CrTh₂N₃ in Immm; DFT-r2SCAN; largest atomic moment: 2.22 μB; magnetisation: 0.00 T; size of the spin polarisation at Fermi level: 0.00 %; lead of parallel spins over the best other order: -269 meV per magnetic atom
Ba₅PbNb₂S₁₀ in Fmm2; DFT-r2SCAN; calculated band gap: 0.00 eV
Ag2GaAlTe4 in I-4; DFT-r2SCAN; shear modulus: 18 GPa; Young's modulus: 47 GPa
ScFeAl2 in Cmcm; DFT-r2SCAN; volume: 16.4 Å³ per atom
W₃S₇ in P1; r²SCAN+rVV10; density: 6.65 g/cm³; energy above competing phases: 7 meV/atom; cohesive energy: 5.49 eV/atom
Zn₃Mn₅O₈ in Pmc2₁; r²SCAN+U; net moment per magnetic atom with spins free to turn: 0.00 μB
PbHfF₈ in I4̄m2; DFT-r2SCAN; mass that the first step gives off as F2: 3.5 %
HfZrSn₂O₆ in P2₁/c; r²SCAN+rVV10; net moment: 0.00 μB per atom
Ni₃CuCd₄Zn₄ in Amm2; r²SCAN+rVV10; bulk modulus: 120 GPa
Sc₂Fe₃Sn in P3̄m1; DFT-r2SCAN; net moment: 1.14 μB per atom
Hf₂Ti₃Co₂Pd₁₃ in P4/mmm; DFT-r2SCAN; bulk modulus: 192 GPa
scheelite-type CaMoO₄ (001); DFT-r2SCAN; surface energy: 0.56 J/m²
AgHg₂InTe₄ in I4̄2m; r²SCAN+rVV10; energy of formation: -0.24 eV per atom
MnCo₇Al₆ in R3̄; DFT-r2SCAN; density: 6.58 g/cm³; energy above competing phases: 22 meV/atom; cohesive energy: 4.60 eV/atom; states at Fermi level: 0.36 per eV per atom
V₃Mn₃C₄ (201) in C2/m; DFT-r2SCAN; surface energy: 1.78 J/m²
ScWAs₃ in Pnma; r²SCAN+rVV10; energy of formation: -0.41 eV per atom